Within r2SCAN meta-GGA, monoclinic Cd₅Al₂ in #15 is found to have an avg. NN distance at the Cd site (12 neighbors) of 3.106 Å. Within r2SCAN meta-GGA, monoclinic Ag₂Cd₃Sn in #12 is found to have an avg. NN distance at the Cd site (12 neighbors) of 3.086 Å.